Q: What does HSE06 on r2SCAN geometries give for the recoil ejection of AlCl from the surface of initially unterminated α-Al2O3(0001) carrying O-to-2 Cl replacements at 2.9 per nm² (kick along the outward normal to the group fragment of 1 Al and 1 Cl as a whole, which has 2 Al-O and 2 Al-Cl bonds to the surface and whose Al lies 1.64 Å below the highest atom, 1.37 nm² cell at 0 K) (remark: not checked against measurements)?
A: The frozen-atom removal energy (to take neutral fragment of 1 Al and 1 Cl far away with every atom frozen) is 10.06 eV.

Task: estimate the PBEsol result for LiF in Fm-3m (in shear on (001) along [110], other stresses relaxed).
Answer: τ_true(γ = 1.4%) 0.87 GPa, τ_true(γ = 3.5%) 2.15 GPa, τ_true(γ = 7%) 4.20 GPa, τ_true(γ = 10.5%) 6.06 GPa, τ_true(γ = 14%) 7.62 GPa and τ_true(γ = 17.5%) 8.77 GPa

Task: estimate the r2SCAN+rVV10 result for the band of the Si-O stretch of OH bonded to Al and Si (one mode per cell) at the reacting site after the step O-SiMe3* + AlMe3 → O-AlMe2* + SiMe4 (earlier: SiMe3(NMe2) binds at O-H and loses NMe2 as HNMe2) on hydroxylated α-cristobalite SiO2(101) (single silanols, 4.9 OH/nm²) (1.6 nm² cell) (remark: such values missed their lab check in r2SCAN+rVV10; the product may have lower forms; less sure, as it couples to atoms that were held).
Answer: harmonic frequency 829 cm^-1 and vibrational wavenumber in the harmonic approximation with hydrogen exchanged for deuterium 806 cm^-1

Q: What does r2SCAN+rVV10 give for the band of the Mo-Cl stretch of Cl bonded to Mo (one mode per cell) at the reacting site after the step MoO2Cl2 → MoO2Cl* + Cl* on m-ZrO2(-111) surface without adsorbates (1.3 nm² cell) (remark: not checked against measurements; the product may have lower forms)?
A: The infrared intensity per cell for polarization perpendicular to the surface is 30 km/mol.

Q: What does r²SCAN give for O substituting for As at the Ga core of the Lomer edge dislocation in GaAs in F-43m (Burgers vector 1/2⟨110⟩, line along ⟨110⟩, glide plane (001), core structure: 5/7 ring, one defect per 16.0 Å of line) (remark: this method missed its lab check in Si; the clean dislocation would itself be charged; includes the potential of a charged line, which depends on the cell; the crystal between the cell's cores is strongly sheared)?
A: The segregation energy to the dislocation for charge state +1, sign chosen so that positive means attraction is 1.84 eV.

Task: estimate the RPBE result for W diffusion along the coincidence interface of Ru(0001) with N-terminated wurtzite AlN(000-1) (matched at 4:3 surface cells, rotated by 30°, AlN strained by 0.5% and 0.5%) (remark: the same calculation in r2SCAN missed its lab check; an idealized interface).
Answer: segregation energy from the energetically most favorable site in bulk ruthenium (negative if exothermic) -0.35 eV

Q: What does HSE06 on r2SCAN geometries give for BP (F-43m) with Si on 6.25% of the B sites (2.7×10²¹ cm⁻³) (periodic array of neutral dopants, at the undoped r2SCAN lattice, no spin-orbit coupling) (remark: this method missed its lab check)?
A: The calculated ΔEg (undoped host, same electron density, jellium background) is -0.070 eV, the conductivity effective mass of the undoped host with an equal electron concentration in jellium is 0.426 mₑ and the unscreened ħω_p (undoped host, same electron count, jellium background) is 2.95 eV.

Q: What does HISS give for regular Si–O bond, near-interface, SiO2 on Si0.75Ge0.25(001), strained to Si (0.8 Å into the amorphous SiO2 from interface 1, total charge 0, reaction: Si-O + NH3 → Si-NH2 + H-O) (remark: one path at one site in one model; the bonds that change differ from those named; may include a change elsewhere in the stack; not checked against measurements)?
A: The EIS − E(site⁰) − E(NH3, gas) is 0.36 eV, the energy at the top of the minimum-energy path relative to the unreacted neutral site and isolated NH3 is 2.96 eV and the EFS relative to neutral site + NH3(g) is 2.50 eV.

Q: What does HSE06 on r2SCAN+rVV10 geometries give for monolayer In2S2Se in the α-In2Se3 structure with atomic sequence S–In–Se–In–S from bottom to top (uniform polarization reversal at fixed lattice) (remark: not checked against measurements; not at this method's own saddle)?
A: The ferroelectric switching barrier is 27.54 meV per 5-atom cell.

Q: What does PBEsol on rescaled r2SCAN geometries give for a free-standing 0.69 nm thick (010) film of PdSi in Pnma (4 atomic layers) (remark: this method missed its lab check on elements' work functions)?
A: The work function is 4.69 eV.

Task: estimate the G0W0@ωB97X-D3(BJ)//ωB97X-D3(BJ) result for gaseous MoOCl(NH2) (name: amidochlorooxomolybdenum) (remark: not checked against measurements; a ground state's spin is unsure).
Answer: ionisation energy of occupied level 1, counted from the highest, degenerate levels grouped 8.4 eV, ionisation energy of occupied level 2, counted from the highest, degenerate levels grouped 9.2 eV, ionisation energy of occupied level 3, counted from the highest, degenerate levels grouped 10.7 eV, ionisation energy of occupied level 4, counted from the highest, degenerate levels grouped 11.2 eV, ionisation energy of occupied level 5, counted from the highest, degenerate levels grouped 11.6 eV and ionisation energy of occupied level 6, counted from the highest, degenerate levels grouped 11.6 eV

Task: estimate the ωB97X-D3(BJ) result for the gas-phase protolysis WHCp2(OH) + H2O → WCp2(OH)2 + H2.
Answer: ΔS‡ (298 K, 1 bar, singlet path, vs. separated reactants) -134.0 J/(mol K) and ΔZPVE from the separated reactants to the singlet TS -5.8 kJ/mol

Q: What does PBEsol ΔSCF on r2SCAN+rVV10 geometries give for a surface Hf atom (bonded to 3 O, 4 F and H; 2.2 Å below the adsorbate-free surface's top heavy atom) beside intact adsorbed SiH3(NiPr2) on fluorinated monoclinic HfO2(-111), with 18.3 F per nm² (coverage 0.76 per nm²) (remark: its lab check passed, but had no case like this; the surface is metastable, as it has a lower form; its calibration, in a metal, may not carry over; a bond of the surface opens; less sure, as electrons probably drifted into a level that the hole pulls down; less sure for a transition metal in a compound)?
A: The Hf 4f7/2 BE (vs. E_vac of the adsorbate-free surface, one-point calibration to experiment) is 23.93 eV.

Task: estimate the r2SCAN+rVV10//rev-vdW-DF2 result for the reaction CHNH2* → CNH2* + H* on Al/Ru-terminated RuAl(110) (remark: the same calculation in rev-vdW-DF2 missed its lab check; the slab's lower magnetic state isn't used).
Answer: energy barrier for the surface reaction from the adsorbed initial state 0.36 eV

Task: estimate the PBE0-D3(BJ)//ωB97X-D3(BJ) result for gaseous Ni(Me-amd)2 (Me-amd: N,N'-dimethylacetamidinate).
Answer: relative energy of the triplet state (singlet taken as zero) 18.0 kJ/mol

Task: estimate the harmonic transition-state theory on optB88-vdW//rev-vdW-DF2 result for the reaction AlH3(N(CH3)3)* → AlH3* + N(CH3)3* on Mo(110) precovered with 2.9 (CH3)3CN per nm² (1.75 nm² cell) (remark: the same calculation in rev-vdW-DF2 missed its lab check on clean surfaces' barriers; only an estimate, as no saddle converged; may be too fast, as any rise to the separated fragments isn't counted).
Answer: log10 of the reactive sticking probability at 300 °C, assuming no blocking by the layer 0.0

Task: estimate the r²SCAN result for interstitial H close to the interface of Al2O3 on the In-terminated (001) surface of InP (0.3 Å into the InP from interface 2, the lower cation-terminated (001) face of InP against Al2O3, bonded to 1 O at charge +1, bonded to 1 O at charge -1) (remark: one site in one model; one charge is only metastable; includes a wider rearrangement of the stack; the H stays a proton, with its electrons on the stack's own atoms; the same calculation in HSE06 missed its lab check).
Answer: thermodynamic charge-state transition energy (+1/0) from the valence band top of InP 1.29 eV

Task: estimate the r²SCAN result for an In atom (bonded to 5 O; 3.90 Å from the defect) at an O vacancy with one H 2.1 Å away (charge -1; as H on metal; the missing O was bonded to 2 In, 1 Ga and 1 Zn; the metals nearest to the vacant site are In at 1.3 Å, In at 2.1 Å, Ga at 2.3 Å, Zn at 2.7 Å and Ga at 3.4 Å) in melt-quenched amorphous InGaZnO4 (quench rate 3 K/ps) (remark: not checked against measurements; a learned potential made the glass; metals trap two of the electrons, and in HSE06 such forms are almost never as stable as charge +1; without the cell's charged background, about 0.2 eV higher per unit of positive charge; with the core hole its sign may differ).
Answer: initial-state chemical shift of the In 1s binding energy from its mean in the defect-free film 0.12 eV and initial-state In 1s core-level binding energy shift relative to the same atom in the defect-free structure -0.04 eV

Task: estimate the PBEsol at r2SCAN's lattice result for the B(Si)-Ti(Hf) complex in hafnon (HfSiO4) (charge -1, C2v symmetry, local vibrational mode: the 3rd highest of 4, in a phonon gap) (remark: its lab check passed, but had no case like this).
Answer: harmonic vibrational frequency 776 cm^-1

Task: estimate the DD-PBE0 on HSE06 geometries result for Ti(B) in BN in F-43m (charge 0, spin 1/2, about D2d symmetry, nucleus: Ti with 4 N at 1.85 Å, part of the defect and with the most spin).
Answer: local spin population from Voronoi analysis 0.842 electrons

Task: estimate the r²SCAN result for a Ga atom (bonded to 4 O; 2.55 Å from the defect) at interstitial H (charge -1; as a hydroxyl; nearest metals Zn at 2.5 Å, Ga at 2.5 Å, Ga at 2.6 Å, Ga at 2.6 Å and Ga at 2.8 Å) in a-GaZnO (Ga:Zn = 5:1) (remark: such values missed their lab check; a learned potential made the glass; metals trap two of the electrons; the sign means little, as η is near 1).
Answer: C_Q(⁷¹Ga) -8.2 MHz and quadrupolar asymmetry parameter ηQ 0.92

Q: What does ωB97M-V/C-PCM//B3LYP-D4 give for the aqueous oxidation of the Si-Si bond of Si(BH3⁻)(SiH3)(OH)-SiH3 (a cluster model of silicon with boron) by peracetic acid (3 further explicit waters, etchant at 1 mol/L, one-step oxidation) (remark: this method missed its lab check; the change with temperature is unreliable)?
A: The log10 of the reaction rate per bond in 1/s from the Eyring equation at 80 °C with 1 M etchant is -2.7.

Q: What does LAK on r2SCAN geometries give for an O atom (bonded to 2 In and 1 Zn; 3.38 Å from the defect) at interstitial H (charge -1; as a hydroxyl; nearest metals Zn at 2.3 Å, Zn at 2.4 Å, In at 2.4 Å, Zn at 2.5 Å and Ga at 3.3 Å) in amorphous In-Ga-Zn oxide (In:Ga:Zn = 2:1:2) (remark: such values missed their lab check; a learned potential made the glass; it may ionize in a larger cell; metals trap two of the electrons, and in HSE06 such forms are almost never as stable as charge +1)?
A: The nuclear quadrupole coupling constant C_Q of ¹⁷O is 4.30 MHz.

Task: estimate the HSE06 result for an N dangling bond (backed by two Al and one Ga) with added F near the interface of Si3N4 on the polar faces of Al0.25Ga0.75N (1.0 Å into the Al0.25Ga0.75N from interface 2, the N face, (000-1), of Al0.25Ga0.75N against Si3N4) (remark: one site in one model; a lower structure may be missing; the passivant doesn't stay bonded at the defect; the defect moves or rebonds away from this site; its depth differs with its charge; this method missed its lab check).
Answer: thermodynamic charge-state transition energy (-1/-2) from the valence band top of Al0.25Ga0.75N 2.04 eV

Task: estimate the DD-RSH-CAM result for B(N) in ordered Sc0.125Al0.875N in Cm (an ordered alloy, on the 2a site with 4 Al neighbours at a mean 1.94 Å).
Answer: highest stable charge state 6 e

Task: estimate the r2SCAN+rVV10 result for Sc/Mo co-substituted Pca2₁ Hf0.5Zr0.5O2 (Sc on 12.5% of cation sites, Mo on 6.25% of cation sites) (stress-free, one quasi-random Hf13Zr13Sc4Mo2O64 cell).
Answer: ECN(Sc) 6.4, d_mean(Sc), bond length 2.149 Å, ECN(Hf) 6.7, d_mean(Hf), bond length 2.127 Å, ECN(Zr) 6.6 and d_mean(Zr), bond length 2.137 Å

Q: What does harmonic transition-state theory on rev-vdW-DF2 give for the reaction Al(EtCp)I* → AlI* + (EtCp)* on Al/Co-terminated CoAl(110) (remark: this method missed its lab check on barriers; an adsorbate's ring lies on the surface, and has nearly left its metal)?
A: The 200 °C forward rate constant, log10(k/s⁻¹) is 7.5, the 300 °C forward rate constant, log10(k/s⁻¹) is 8.4 and the 400 °C forward rate constant, log10(k/s⁻¹) is 9.1.

Q: What does G0W0@ωB97X-D3(BJ)//ωB97X-D3(BJ) give for gaseous SbBr2(NH2) (name: amidodibromoantimony)?
A: The ionisation energy of occupied level 1, counted from the highest, degenerate levels grouped is 9.9 eV.

Task: estimate the HSE06 result for the Li(Ga)-Zr(Ga) complex in beta-Ga2O3 in C2/m (in its lowest form at each charge) (remark: not checked against measurements).
Answer: change in charged-state formation energy at EF = VBM, q = -1, hydrostatic ΔV/V = -1.5% 184 meV, change in charged-state formation energy at EF = VBM, q = -1, hydrostatic ΔV/V = +1.5% -191 meV, change in defect formation energy at -2% biaxial strain in the (001) plane for charge state -1, with the Fermi level at the VBM 271 meV, change in defect formation energy at +2% biaxial strain in the (001) plane for charge state -1, with the Fermi level at the VBM -442 meV, strain-induced shift in formation energy for charge state q = -1 with EF at the valence band maximum, uniaxial stress along [100], ε = -1% 43 meV and strain-induced shift in formation energy for charge state q = -1 with EF at the valence band maximum, uniaxial stress along [100], ε = +1% -47 meV

Task: estimate the LDA result for rock-salt MgO with 8 Zn for Mg in 16 formula units (one quasi-random cell, stress-free, space group P1, pseudocubic axes a ≤ b ≤ c, single domain at 0 K and fixed strain) (remark: the same calculation in r2SCAN+rVV10 missed its lab check; r2SCAN+rVV10 misses the rise in permittivity seen in real (Be,Mg)O films).
Answer: smallest eigenvalue of the static dielectric tensor 14.6, middle eigenvalue of the static dielectric tensor 15.0 and static dielectric constant εs (largest principal component) 15.6

Task: estimate the optB86b-vdW on r2SCAN geometries result for V on Nb's site in NbSi2 in P6222 (remark: not checked against measurements).
Answer: V impurity formation energy, referenced to bulk V and bulk Nb 0.48 eV

Q: What does r2SCAN+rVV10 give for one N2 molecule in amorphous Hf2Si2O5N2 (at one cell's lowest site, centred 2.42 Å from the nearest atom of the undisturbed glass, closest contact N to O 2.57 Å, at rest) (remark: a learned potential made the glass)?
A: The total Bader charge of the molecule is -0.04 e, the bond length of the molecule is 1.112 Å, the greatest distance moved by any atom of the glass is 0.28 Å and the E_strain (glass) is 0.17 eV.